First-principles data

Compound & Space group & System & Method & Remark & Result \\
\hline
NaPt3O4 & Pm-3n & r2SCAN structure & r2SCAN with spin–orbit coupling & - & ballistic conductance per area (across the (001) plane) 0.244 ×10¹⁵ S/m²; ballistic conductance per area (across the (110) plane) 0.314 ×10¹⁵ S/m²; ballistic conductance per area (across the (111) plane) 0.359 ×10¹⁵ S/m² \\
amorphous InGaZnO_x (In/Ga/Zn molar ratio 1/1/2) & - & O atom (bonded to 3 Ga; 3.35 Å from the defect) at an O vacancy holding one H (charge -1; as H on metal; the missing O was bonded to 1 In and 2 Zn; nearest metals Zn at 1.6 Å, Zn at 1.9 Å, In at 2.0 Å, Zn at 3.0 Å and Zn at 3.1 Å) & LAK on r2SCAN geometries & such values missed their lab check; a learned potential made the glass; it may ionize in a larger cell; metals trap two of the electrons, and in HSE06 such forms are almost never as stable as charge +1 & quadrupole coupling C_Q of ¹⁷O 5.02 MHz \\
α-cristobalite SiO2(101) with 4.9 Si-H per nm² & - & etch step (*O)3SiH + HF(g) + HF(g) → (*O)2SiHF + *OH + HF(g) (HF breaking the Si-O back bond, with a second HF as the proton's relay), computational cell spanning 1.63 nm² in the surface plane & HSE06-D3(BJ)//r2SCAN+rVV10 with a ωB97M-V cluster correction & not checked against measurements & co-adsorption energy of both molecules before reaction (negative if bound) -0.63 eV; reaction energy (from the separated reactants to the separated products) 0.09 eV; reaction energy (from the separated reactants to the adsorbed products, before desorption) -0.24 eV \\
clean monoclinic HfO2(-111) surface & - & surface Hf atom (bonded to 6 O, and to F of the adsorbate; 0.8 Å below the adsorbate-free surface's top heavy atom) beside intact adsorbed MoF6, coverage = 0.76/nm2 & r2SCAN+rVV10 & at best metastable, as a reacted form is lower & shortest bond length Hf-O 1.98 Å; longest bond length Hf-O 2.55 Å; bond length Hf-F (to the adsorbate) 2.18 Å \\
zinc-blende Si0.5Ge0.5 & - & Cu interstitial (Cu_i), an ordered alloy, charge 0, spin 1/2, about Td symmetry, nucleus: Si with 4 Ge at 2.40 Å, 4.61 Å from the atom with the most spin, mean of 12 alike & PBEsol on HSE06 geometries & probably depends on the cell's size & net spin on the atom (in its Voronoi cell) 0.012 electrons \\
TiO2:Zn,Sb (rutile, 1 Zn_Ti + 2 Sb_Ti in 8 f.u.) & - & most stable arrangement identified, unstressed, Imm2 (No. 44), ideal rutile frame with a ≤ b & PBEsol & not checked against measurements; its symmetry isn't settled; one mode may be slightly unstable & lattice constant a 4.633 Å; lattice constant b 4.633 Å; lattice constant c 3.018 Å; volume per formula unit 32.40 Å³; largest deviation of a cell angle from 90° 0.3 degrees \\
bare W(110) slab & - & O atom (bonded to H and C, and to W of the surface) of intact adsorbed EtOH, coverage = 0.88/nm2 & r2SCAN+rVV10 & - & bond length O-H 0.97 Å; bond length O-C 1.46 Å; bond length O-W (to the surface) 2.20 Å; height above the adsorbate-free surface's top heavy atom 2.3 Å \\
8-formula-unit perovskite SrTiO3 cell containing 1 Sc in place of Ti and 1 H on interstitial sites & - & lowest-energy configuration found, zero stress, space group P1, pseudocubic axes with a ≤ b ≤ c & LDA & not checked against measurements; omits the quantum motion that keeps real SrTiO3 non-polar; includes local shifts around the defects & mean polar displacement of Ti along a 0.021 Å; mean polar displacement of Ti along b 0.017 Å; mean polar displacement of Ti along c 0.057 Å \\
*CH2CH(O)CHCH + *O → *CH2CH(O)CHC + *OH on Ir(111) & - & - & rev-vdW-DF2 & - & C-H distance in the transition state (breaking bond) 1.36 Å; H-O distance in the transition state (forming bond) 1.31 Å; magnitude of the transition state's imaginary frequency (rigid slab) 1589 cm-1; net Bader charge on the adsorbate in the transition state -1.34 e; zero-point correction to the forward barrier -0.14 eV \\
Si3N4 (amorphous) & - & reaction Si-N + H2S → Si-SH + H-N of one molecule with one Si-N bond, minimum over the sampled bonds of this type & r2SCAN+rVV10 & barely checked against measurements; a learned potential made the glass; probably about 0.2 eV too low, to judge by coupled cluster on molecules; the molecule may have easier ways to react & transition-state energy (relative to the free gas and the empty glass) 3.30 eV \\
gas-phase reaction IrF3 + H2 → IrHF2 + HF & - & - & transition-state theory on ωB97M-V//PBE0-D3(BJ) & not checked against measurements; oxidative addition wasn't searched & log10 of the rate per molecule in s⁻¹ under 100 Pa of the co-reactant (200 °C) 2.4; log10 of the rate per molecule in s⁻¹ under 100 Pa of the co-reactant (300 °C) 2.6; log10 of the rate per molecule in s⁻¹ under 100 Pa of the co-reactant (400 °C) 2.8 \\
Rb–Xe pair (neutral atoms, isolated) & - & best candidate found for the electronic ground state & scalar-relativistic r2SCAN & - & energy of the next electron configuration found above the lowest (1.1 Å apart) 0.08 eV; energy of the next electron configuration found above the lowest (1.2 Å apart) 0.88 eV; energy of the next electron configuration found above the lowest (1.3 Å apart) 0.73 eV; energy of the next electron configuration found above the lowest (1.4 Å apart) 0.09 eV; energy of the next electron configuration found above the lowest (1.5 Å apart) 0.13 eV; energy of the next electron configuration found above the lowest (1.6 Å apart) 0.61 eV \\
amorphous InGaZnO_x (In/Ga/Zn molar ratio 2/1/1) & - & Ga atom (bonded to 4 O at 1.79 to 1.88 Å), defect-free, melt-quenched sample 7 & LAK on r2SCAN geometries & such values missed their lab check; a learned potential made the glass & quadrupole coupling C_Q of ⁷¹Ga -13.2 MHz \\
sublimation Al2(mmp)2Cl4(s) → Al2(mmp)2Cl4(g) & - & hypothetical molecular crystal isostructural with its gallium counterpart, space group P21/c, 2 formula units per primitive cell & rev-vdW-DF2 & this method missed its lab check on differences between like compounds; this functional's sublimation energies depend on the pseudopotentials & static sublimation energy (no vibrations) 150.4 kJ/mol; sublimation enthalpy at 298 K (estimated as the static energy minus 2RT) 145.5 kJ/mol; energy to separate the crystal into unrelaxed molecules 154.4 kJ/mol; energy change of a free molecule on relaxing from its shape in the crystal -4.0 kJ/mol \\
ZrO2 in the tetragonal P42/nmc structure with Al replacing 6.25% of the cations, charge-balanced by vacancies on 1.56% of the O sites & - & lattice-matched to the polar phase's (111) plane under +1% biaxial strain, own minimum-energy orientation, cation disorder from a single Zr30Al2O63 SQS & PBEsol & the same calculation in r2SCAN+rVV10 missed its lab check; the tetragonal cell is distorted, and is tetragonal only on average & mean static permittivity (at fixed strain) 45.8; static permittivity normal to the film (at fixed strain, with its fourfold axis at about 55° to the film's normal) 38.8; lowest principal static permittivity (at fixed strain) 21.2; middle principal static permittivity (at fixed strain) 49.3; highest principal static permittivity (at fixed strain) 66.8 \\
F interstitial defect in a low-density amorphous InGaZnO4 network (4.75 g cm⁻³) & - & site of a twofold-coordinated fluoride anion at charge -1, F–Zn and F–In distances of 1.95 and 2.25 Å respectively, Fermi energy at the conduction band edge, with respect to ½F2 & HSE06 & a learned potential made the glass; not checked against measurements; one site in one model & formation energy (charge -1) -3.04 eV \\
gas-phase formation of RuH(O)F3 and AlH2F from RuOF4 and AlH3 via ligand exchange & - & - & ωB97X-D3(BJ) & - & Al-F distance (new bond in the second product) 1.66 Å; Al-F Mayer bond order (new bond in the second product) 1.08; Hirshfeld charge on the Al in the second product 0.61 e \\
O–Si pair (neutral atoms, isolated) & - & ΔE = E_pair − ΣE_atom, lowest electronic state identified & scalar-relativistic MP2 & not checked against measurements & interaction energy (0.1 Å apart) 8486.1 eV; interaction energy (0.125 Å apart) 5960.3 eV; interaction energy (0.15 Å apart) 4409.3 eV; interaction energy (0.2 Å apart) 2665.8 eV; interaction energy (0.25 Å apart) 1722.1 eV; interaction energy (0.3 Å apart) 1148.5 eV \\
reaction SiH2OC(CH3)(CHC(CH3)(O))* → acac* + SiH2* on Ni/Si-terminated NiSi(010) (axes b < a < c) & - & acac: acetylacetonate & harmonic transition-state theory on r2SCAN+rVV10//rev-vdW-DF2 & the same calculation in rev-vdW-DF2 missed its lab check on barriers & log10 of the forward rate constant in s⁻¹ (200 °C) 11.6; log10 of the forward rate constant in s⁻¹ (300 °C) 11.8; log10 of the forward rate constant in s⁻¹ (400 °C) 12.0; log10 of the backward rate constant in s⁻¹ (300 °C, per site at unit coverages) 5.9 \\
Mo_4 on clean RuO2(110) & - & lowest-energy structure found, unreacted with the surface & r2SCAN+rVV10 & this method missed its lab check; rests on an intact structure that is metastable against reacting with the surface; the slab's magnetism may be an artefact; the flat form isn't level & binding energy per atom against isolated adatoms (positive if bound) 0.83 eV; energy to detach one atom as an isolated adatom 0.57 eV; energy per atom relative to the bulk metal 0.87 eV; binding energy per atom against free atoms (positive if bound) 5.12 eV \\
Ti_Pt defect in a free-standing 1T-PtSe2 monolayer & - & - & HSE06 & r2SCAN+rVV10 and HSE06 give different structures; such sites, shapes and spins missed their lab check & distance from the Ti atom to its nearest neighbour, Se (charge -1) 2.63 Å; Bader charge of the Ti atom (charge -1) 1.67 e \\
antiparallel bilayer of HfS2 on H-MoTe2 midway between AbA BaC and AbA CbA stacking & - & stacking listed bottom to top, anions in uppercase, layers strained to a common in-plane lattice constant & rev-vdW-DF2 & not checked against measurements; rough, as the gap is nearly or fully closed; sensitive to the choice of valence shells & energy relative to AbA BaC stacking 8.40 meV per unit cell; interlayer spacing between the facing atomic planes 3.303 Å \\
Si-terminated C54 TiSi2(111) slab with Sn substituted at one Si site 0.6 Å below the surface & - & lattice parameters a < b < c & RPBE on rescaled rev-vdW-DF2 geometries & the same calculation in rev-vdW-DF2 missed its lab check on pure metals; the clean surface is partly reconstructed & substitution energy (Sn taken from solid α-Sn, Si returned to solid Si) 0.22 eV; segregation energy (from the like site 4.4 Å deep, negative if this site is favored) -1.22 eV \\
a-In-Zn-O (cation ratio In:Zn = 1:3) & - & O atom (bonded to 2 In and 2 Zn; 3.25 Å from the defect) at an O vacancy (charge 0; the missing O was bonded to 2 In and 2 Zn; nearest metals Zn at 1.6 Å, In at 2.0 Å, Zn at 2.2 Å, In at 2.6 Å and Zn at 2.7 Å) & r²SCAN & not checked against measurements; a learned potential made the glass; it may ionize in a larger cell; with the core hole its sign may differ & initial-state O 1s binding-energy shift (relative to its element's mean in the defect-free film) -0.38 eV; initial-state O 1s binding-energy shift (relative to the same atom without the defect) -0.08 eV \\
monoclinic HfO2(001) between TiN(111) electrodes & - & O atom (bonded to 4 Hf at 2.09 to 2.24 Å; 4.1 Å into the monoclinic HfO2(001) from the electrode's outer plane) in a stack & PBEsol ΔSCF on r2SCAN geometries & atoms' shifts narrowly missed their lab check; one small model of the interface; the shift's zero is unsure by a few tenths of an eV & core-level O 1s binding-energy shift (relative to the mean line 3 to 5.5 Å from the metal in the monoclinic HfO2(001)) 0.35 eV; initial-state part of the O 1s shift (relative to the mean line 3 to 5.5 Å from the metal in the monoclinic HfO2(001)) 0.30 eV; final-state (screening) part of the O 1s shift (relative to the mean line 3 to 5.5 Å from the metal in the monoclinic HfO2(001)) 0.05 eV \\
Mo(110) with adsorbed CH2CCH & - & - & r2SCAN+rVV10//rev-vdW-DF2 & the same calculation in rev-vdW-DF2 missed its lab check & formation energy (against CH4(g) and H2(g)) 1.86 eV \\
reaction Ni(CH2CHCH2)(Cp)* → Ni(CH2CHCH2)* + (Cp)* on Al/Ni-terminated NiAl(110) & - & - & harmonic transition-state theory on RPBE//rev-vdW-DF2 & the saddle is mainly another motion than the bond's breaking; the reactant is unbound in this method, so this means little & log10 of the forward rate constant in s⁻¹ (200 °C) -5.2; log10 of the forward rate constant in s⁻¹ (300 °C) -2.1; log10 of the forward rate constant in s⁻¹ (400 °C) 0.0 \\
amorphous In-Ga oxide (In:Ga = 1:1) & - & H atom (of a hydroxyl; nearest O at 0.980 and 2.09 Å; its O has Ga at 1.89 Å (which has 4 O), In at 2.30 Å (6 O), In at 2.46 Å (5 O)) at interstitial H (charge -1; as a hydroxyl; nearest metals Ga at 2.4 Å, In at 2.6 Å, In at 2.7 Å, Ga at 2.8 Å and Ga at 2.9 Å) & LAK on r2SCAN geometries & such values missed their lab check, which had only other elements; a learned potential made the glass; the structure isn't a minimum in HSE06; metals trap two of the electrons, and in HSE06 such forms are almost never as stable as charge +1; includes a lasting rearrangement of the glass & quadrupole coupling C_Q of ²H 0.254 MHz; field-gradient asymmetry η 0.06 \\
a-Ga-Zn-O (cation ratio Ga:Zn = 2:1) & - & O atom (bonded to 2 Ga and 1 Zn; 2.83 Å from the defect) at an O vacancy holding one H (charge -1; as H on metal; the missing O was bonded to 2 Ga and 1 Zn; nearest metals Ga at 1.4 Å, Zn at 1.5 Å, Ga at 2.1 Å, Zn at 3.1 Å and Ga at 3.3 Å) & LAK on r2SCAN geometries & such values missed their lab check; a learned potential made the glass; metals trap two of the electrons, and in HSE06 such forms are almost never as stable as charge +1 & quadrupole coupling C_Q of ¹⁷O 4.75 MHz \\
the aqueous equilibrium [Ga(NO3)(H2O)5]²⁺ + NO3⁻ ⇌ [Ga(NO3)2(H2O)4]⁺ + H2O & - & ligand, in any protonation state: nitrate & r2SCAN-D4/SMD//B3LYP-D4 with 12 explicit outer waters & the same calculation in ωB97M-V/SMD missed its lab check; the method's mean absolute error on like measurements is 1.9 log units & log10 of the binding constant at 25 °C 0.9 \\
C–Ag pair (neutral atoms, isolated) & - & unrestricted formalism, lowest electronic state obtained & scalar-relativistic MP2 & unlike r2SCAN's & net number of unpaired spins (1.6 Å apart) 1 \\
Ir_Al in Al3Sc(111) (top surface layer, Al/Sc-terminated) & - & - & RPBE on rescaled rev-vdW-DF2 geometries & the same calculation in rev-vdW-DF2 missed its lab check on pure metals & substitution energy (Ir taken from solid Ir, Al returned to solid Al) -0.55 eV; segregation energy (from the like site 4.9 Å deep, negative if this site is favored) 0.42 eV \\